r²SCAN ΔSCF on HSE06 geometries run on model structure 3 for the SiO2-on-Si(001) system, Si atom (bonded to 1 H at 1.46 Å and 3 O at 1.62 to 1.64 Å; bonded to the added H; 1.9 Å into the amorphous SiO2 from the interface) at a regular Si-Si bond with added H (charge 0; spin moment 1 μB; 0.5 Å into the Si from the interface) in a stack (remark: atoms' shifts narrowly missed their lab check; one small model of the interface; the mean of any spin-split line; the passivant doesn't stay bonded at the defect; the named bond stays whole, and another breaks; the frozen core made Si's shifts 12% too large in test molecules; includes this model's interface dipole) finished: ΔE_B(Si 2p) referenced to the mean E_B inside the Si without the defect = 3.35 eV
r²SCAN ΔSCF on HSE06 geometries run on (11-20) 4H-SiC with a nitrided SiO2 dielectric, Si atom (bonded to 1 N at 1.78 Å and 3 C at 1.87 to 1.91 Å; 2.2 Å into the 4H-SiC from the interface) in a stack (remark: atoms' shifts narrowly missed their lab check; one small model of the interface; the frozen core made Si's shifts 12% too large in test molecules) finished: ΔBE(Si 2p) vs. the 4H-SiC interior mean = 0.42 eV
HSE06 ΔSCF on r²SCAN geometries run on diamond cubic elemental silicon (space group Fd-3m), Sb–S defect pair (Sb_{Si}–S_{Si}), charge +1, atom: Si with 1 S at 2.29 Å and 3 Si at 2.34 to 2.37 Å, 2.3 Å from the defect (remark: such values missed their lab check; one k-point can split like atoms by about 0.3 eV; the frozen core may make Si's shifts 10 to 20% too large) finished: Si 2p core-level shift (CLS) referenced to the ideal bulk crystal = 1.21 eV
PBEsol ΔSCF on r²SCAN geometries run on beta-trisilicon tetranitride, H–P defect pair (H_{i}–P_{Si}), charge -2, atom: Si with 4 N at 1.74 to 1.81 Å and 1 P at 2.23 Å, 2.2 Å from the defect (remark: such values missed their lab check; the frozen core may make Si's shifts 10 to 20% too large) finished: Si 2p core-level shift (CLS) referenced to the ideal bulk crystal = -1.73 eV
HSE06 ΔSCF on r²SCAN geometries run on 4H-SiC (space group P63mc), O on C's site next to a vacancy of C, 4H polytype, charge +2, on the C site with 4 Si at 1.89 Å and the C site with 4 Si at 1.88 to 1.90 Å, atom: Si with 2 C at 1.93 Å and 1 Si at 2.36 Å, 1.4 Å from the defect (remark: such values missed their lab check; the frozen core may make Si's shifts 10 to 20% too large) finished: ΔE_B(Si 2p) relative to the same site in the perfect lattice = 0.41 eV, ΔE_B(Si 2p) relative to the perfect-crystal Si site average = 0.43 eV